First-principles data

PET-OMat-S+D3(BJ) (machine-learned potential) run on BaSe3 (#12) finished: arithmetic mean of the Voigt and Reuss shear moduli = 21.18 GPa, Young's modulus (Voigt–Reuss–Hill average) = 54.08 GPa, relative total energy (P-421m phase taken as zero) = 13.96 meV/atom, νH = 0.277, longitudinal wave velocity of the polycrystalline aggregate = 3.569 km/s, polycrystalline shear wave velocity = 1.983 km/s
PET-OMat-S (machine-learned potential) run on TaAuCuZn (#216) finished: arithmetic mean of the Voigt and Reuss shear moduli = 24.81 GPa, Young's modulus (Voigt–Reuss–Hill average) = 70.56 GPa, stiffness matrix element C11 = 159.4 GPa, stiffness matrix element C12 = 147.0 GPa, stiffness matrix element C44 = 56.37 GPa, νH = 0.422
PET-OMat-S (machine-learned potential) run on TaNiP (#187) finished: arithmetic mean of the Voigt and Reuss shear moduli = 113.8 GPa, Young's modulus (Voigt–Reuss–Hill average) = 294.2 GPa, stiffness matrix element C11 = 394.1 GPa, stiffness matrix element C12 = 213.4 GPa, stiffness matrix element C13 = 145.3 GPa, stiffness matrix element C33 = 346.5 GPa
MACE-MPA-0 (machine-learned potential) run on HfAgCu4 (#216) finished: arithmetic mean of the Voigt and Reuss shear moduli = 60.51 GPa, Young's modulus (Voigt–Reuss–Hill average) = 157.4 GPa, stiffness matrix element C11 = 197.9 GPa, stiffness matrix element C12 = 98.36 GPa, stiffness matrix element C44 = 68.95 GPa, νH = 0.301
MACE-MPA-0 (machine-learned potential) run on Ta3B2S (#194) finished: arithmetic mean of the Voigt and Reuss shear moduli = 134.0 GPa, Young's modulus (Voigt–Reuss–Hill average) = 338.9 GPa, stiffness matrix element C11 = 411.9 GPa, stiffness matrix element C12 = 138.9 GPa, stiffness matrix element C13 = 179.3 GPa, stiffness matrix element C33 = 340.7 GPa
PET-OMAD-S (machine-learned potential) run on Al2B4N3P3 (#21) finished: arithmetic mean of the Voigt and Reuss shear moduli = 119.5 GPa, Young's modulus (Voigt–Reuss–Hill average) = 293.1 GPa, νH = 0.226, longitudinal wave velocity of the polycrystalline aggregate = 10.32 km/s, polycrystalline shear wave velocity = 6.138 km/s, Debye temperature (elastic) = 935.2 K
MACE-MPA-0 (machine-learned potential) run on Hf2V3Ag (#166) finished: arithmetic mean of the Voigt and Reuss shear moduli = 42.06 GPa, Young's modulus (Voigt–Reuss–Hill average) = 113.8 GPa, stiffness matrix element C11 = 182.3 GPa, stiffness matrix element C12 = 126.6 GPa, stiffness matrix element C13 = 85.56 GPa, stiffness matrix element C33 = 202.3 GPa
PET-OMat-S (machine-learned potential) run on Ti2CSb (R-3m) finished: arithmetic mean of the Voigt and Reuss shear moduli = 49.74 GPa, Young's modulus (Voigt–Reuss–Hill average) = 131.7 GPa, stiffness matrix element C11 = 203.3 GPa, stiffness matrix element C12 = 102.6 GPa, stiffness matrix element C13 = 70.17 GPa, stiffness matrix element C33 = 226.6 GPa
PET-MAD-S 1.6+D3(BJ) (machine-learned potential) run on CsRbKBi (#216) finished: arithmetic mean of the Voigt and Reuss shear moduli = 8.25 GPa, Young's modulus (Voigt–Reuss–Hill average) = 20.57 GPa, stiffness matrix element C11 = 19.61 GPa, stiffness matrix element C12 = 10.55 GPa, stiffness matrix element C44 = 12.30 GPa, νH = 0.247
PET-MAD-S 1.6 (machine-learned potential) run on In2GaAl2Sb5 (#160) finished: arithmetic mean of the Voigt and Reuss shear moduli = 23.58 GPa, Young's modulus (Voigt–Reuss–Hill average) = 60.49 GPa, stiffness matrix element C11 = 81.64 GPa, stiffness matrix element C12 = 30.22 GPa, stiffness matrix element C13 = 25.65 GPa, stiffness matrix element C33 = 90.62 GPa
MACE-MPA-0 (machine-learned potential) run on LaPdGe2Si (#107) finished: arithmetic mean of the Voigt and Reuss shear moduli = 38.13 GPa, Young's modulus (Voigt–Reuss–Hill average) = 100.4 GPa, stiffness matrix element C11 = 134.8 GPa, stiffness matrix element C12 = 63.41 GPa, stiffness matrix element C13 = 69.60 GPa, stiffness matrix element C33 = 145.0 GPa
PET-OMAD-S (machine-learned potential) run on In3PAsSb (C2221) finished: arithmetic mean of the Voigt and Reuss shear moduli = 24.03 GPa, Young's modulus (Voigt–Reuss–Hill average) = 62.53 GPa, νH = 0.301, empirically predicted hardness HV = 3.629 GPa, longitudinal wave velocity of the polycrystalline aggregate = 3.940 km/s, polycrystalline shear wave velocity = 2.103 km/s
PET-OMAD-S+D3(BJ) (machine-learned potential) run on ZnGa2SnN4 (I-4) finished: arithmetic mean of the Voigt and Reuss shear moduli = 81.03 GPa, Young's modulus (Voigt–Reuss–Hill average) = 209.5 GPa, stiffness matrix element C11 = 234.2 GPa, stiffness matrix element C12 = 139.3 GPa, stiffness matrix element C13 = 136.0 GPa, stiffness matrix element C33 = 227.4 GPa
MACE-MPA-0 (machine-learned potential) run on CaAuZn2Pb (I4mm) finished: arithmetic mean of the Voigt and Reuss shear moduli = 10.29 GPa, Young's modulus (Voigt–Reuss–Hill average) = 28.38 GPa, stiffness matrix element C11 = 43.22 GPa, stiffness matrix element C12 = 34.72 GPa, stiffness matrix element C13 = 35.49 GPa, stiffness matrix element C33 = 58.30 GPa
PET-OMAD-S (machine-learned potential) run on Nb2ZrTiN4 (P3m1) finished: arithmetic mean of the Voigt and Reuss shear moduli = 144.1 GPa, Young's modulus (Voigt–Reuss–Hill average) = 366.4 GPa, stiffness matrix element C11 = 467.7 GPa, stiffness matrix element C12 = 167.4 GPa, stiffness matrix element C13 = 161.5 GPa, stiffness matrix element C33 = 488.1 GPa
MACE-MPA-0 (machine-learned potential) run on Cd2Zn2S3Se (#35) finished: arithmetic mean of the Voigt and Reuss shear moduli = 21.30 GPa, Young's modulus (Voigt–Reuss–Hill average) = 56.67 GPa, νH = 0.330, longitudinal wave velocity of the polycrystalline aggregate = 4.271 km/s, polycrystalline shear wave velocity = 2.151 km/s, Debye temperature (elastic) = 249.2 K